Calculated properties

transition-state theory on HSE06-D3(BJ)//r2SCAN+rVV10 predicts that the reaction SnH3* → SnH* + H2(g) (elimination from an adsorbed fragment; the group's H leaves with one of its own H atoms) at two bonded surface atoms (Ge-SnH3 and Ge-H) on Si(110) with H termination away from the reaction site (surface supercell of 1.25 nm²) (remark: not checked against measurements; a higher saddle may lie on the way; the surface rearranged as it relaxed) has a log₁₀ of the first-order rate constant for barrier crossing at 400 °C, in s⁻¹ of 2.8, a log₁₀ of the first-order rate constant for barrier crossing at 600 °C, in s⁻¹ of 5.2, a log₁₀ of the first-order rate constant for barrier crossing at 800 °C, in s⁻¹ of 6.6 and a log₁₀ of the first-order rate constant for barrier crossing at 1000 °C, in s⁻¹ of 7.7.

PBE0-D3(BJ)//ωB97X-D3(BJ) predicts that gaseous Ti(NMe2)(OH)2⁻ (singlet, anion of: (dimethylamido)dihydroxotitanium) (remark: a ground state's spin is unsure) has a ΔE<sub>elec</sub>(triplet − singlet) of -0.04 eV.

DFT-PBEsol gives the band of the antisymmetric N-H stretch of NH2 bonded to Si (2 modes per cell) at the reacting site after the step N-MoF5* + NH3 → N-MoF4(NH2)* + HF (earlier: MoF6 binds at N-H and loses F as HF; one surface proton had also moved) on β-Si<sub>3</sub>N<sub>4</sub>(0001) with NH<sub>2</sub> and NH coverages of 6.0 and 6.0 nm⁻² (simulation cell of 1.5 nm²) (remark: such values missed their lab check in r2SCAN+rVV10; the product may have lower forms) an ω<sub>harm</sub> (intensity-weighted mean) of 3512 cm⁻¹.

r2SCAN+rVV10 gives the reaction Si-O + NH3 → Si-NH2 + H-O of one molecule with one Si-O bond in Si<sub>2</sub>N<sub>2</sub>O in non-crystalline form (representative scissile bond of 1.61 Å, attacked Si center bearing 1 O and 3 N, departing O 2-fold coordinated by Si with a bond angle of 163°) (remark: a learned potential made the glass; the highest of 2 saddles; a higher saddle may lie on the way) a zero-point energy correction to the transition-state energy relative to the free gas and the empty glass of 0.04 eV.

B2GP-PLYP-D3(BJ)//ωB97X-D3(BJ) predicts that the gas-phase dissociative electron attachment e⁻ + GeH2Me2 → GeH2Me + CH3⁻ (remark: not checked against measurements) has a thermodynamic threshold (T = 0 K) of 3.38 eV.

ωB97M-V//r2SCAN+rVV10 gives Ga(acac)3 adsorbed on α-cristobalite SiO2(101) with 4.9 single silanols per nm² (adsorbed without dissociation, 0.61/nm²) (remark: the same calculation in r2SCAN+rVV10 missed its lab check) an adsorption energy, defined as E(adsorbate/surface) − E(surface) − E(free adsorbate) of -1.47 eV.

RPBE ΔSCF on r2SCAN+rVV10 geometries predicts that a C atom (in C5H15N2Si; bonded to 3 H and Si, and to W of the surface) of reacted SiMe2(NMe2)2 (split into C5H15N2Si (on W) and CH3 (on W)) on clean (110) surface of tungsten (adsorption density 0.88 nm⁻²) (remark: not checked against measurements; other products may be lower) has a ΔBE(C 1s) vs. C bonded to 3 H and Si in Me2Si(NMe2)2(g) after adding Φ of the adsorbate-free surface of -0.86 eV.

HSE06 on r2SCAN geometries predicts that a Zn atom (neighbours O at 1.92, 1.94, 2.06 and 2.09 Å; H at 1.94 Å; nearest metal Zn at 2.71 Å; 1.94 Å from the defect) at interstitial H (charge 0; as H on metal; nearest metals Zn at 1.8 Å, Zn at 1.8 Å, Zn at 1.9 Å, Zn at 2.8 Å and In at 3.2 Å) in amorphous InZnO_x (In/Zn = 1/2) (remark: a learned potential made the glass; this form is never the stable one in HSE06) has an integrated s spin density within the atom's PAW sphere of -0.005 electrons, an α minus β p-electron population in the atom's PAW sphere of 0.000 electrons and a n<sub>d</sub>↑ − n<sub>d</sub>↓ in the atom's PAW sphere of 0.021 electrons.

r2SCAN+rVV10 gives SOCl<sub>2</sub> on H-precovered Ru(0001) at one monolayer, H in fcc hollows (adsorbed without dissociation, 0.99/nm²) a shortest non-bonded adsorbate S to surface Ru distance of 3.42 angstrom, a largest S-Cl bond length change upon adsorption of 0.012 angstrom and a largest S-O bond length change upon adsorption of 0.000 angstrom.

DFT-r2SCAN gives an O vacancy near the interface of SiO2 on Si(110) (3.4 Å into the amorphous SiO2 from interface 2, at a site bonded to 2 Si, Fermi level at the VBM of Si, against O2 molecules) (remark: one site in one model; not checked against measurements) a formation energy for a defect charge of +2 of 6.17 eV and a formation energy for a defect charge of 0 of 5.32 eV.

r2SCAN+rVV10 gives the etch step COF2(g) → COF (on 1 Mg and 1 O) + F (on 2 Mg) (COF2 breaking its C-F bond) on bare (100) surface of MgO (in-plane cell area of 1.41 nm²) (remark: the saddle covers only a later part of the step; the saddle may be that of another motion) a μ<sub>⊥</sub>(TS) − μ<sub>⊥</sub>(initial surface) per cell, positive toward the vacuum of -0.67 e Å.

DFT-HSE06 predicts that substitutional hafnium on the tungsten site (HfW) in WO<sub>3</sub> (P2<sub>1</sub>/c, No. 14) (remark: spin-orbit coupling matters here, and is left out; less sure for a partly filled d or f shell; the host's gap is unsure) has a double donor level (2+/+) above E<sub>v</sub> of 0.77 eV and a double donor level (2+/+) below E<sub>c</sub> of 2.34 eV.